Simulation summary

Task: estimate the RPBE result for a (103) slab of ErPd2Si2 in I4/mmm, tetragonal.
Answer: barrier to splitting adsorbed N2 in RPBE 1.07 eV, barrier to splitting gaseous N2 in RPBE 0.82 eV, energy of N2's fragments side by side in RPBE -0.31 eV, transition-state energy for splitting N2 in RPBE 0.82 eV and adsorption energy of whole N2 in RPBE -0.25 eV

Task: estimate the RPBE result for a (001) slab of GdZrSb in I4/mmm, tetragonal.
Answer: barrier to splitting adsorbed N2 in RPBE 2.70 eV, barrier to splitting gaseous N2 in RPBE 2.32 eV, energy of N2's fragments side by side in RPBE 1.04 eV, transition-state energy for splitting N2 in RPBE 2.32 eV and adsorption energy of whole N2 in RPBE -0.38 eV